DFT results

According to r²SCAN, orthorhombic LaY₂TaO₇ (Cmcm) has a theoretical Eg of 4.23 eV.
According to HSE06 + spin-orbit coupling, electrons in orthorhombic BaLaAuTe₃ (Cmcm) has an absolute Seebeck coefficient S(T = 900 K) at doping level N = 1e+18 cm⁻³ of -612 uV/K, an absolute Seebeck coefficient S(T = 900 K) at doping level N = 1e+19 cm⁻³ of -418 uV/K, an absolute Seebeck coefficient S(T = 900 K) at doping level N = 1e+20 cm⁻³ of -226 uV/K and an absolute Seebeck coefficient S(T = 900 K) at doping level N = 1e+21 cm⁻³ of -77 uV/K.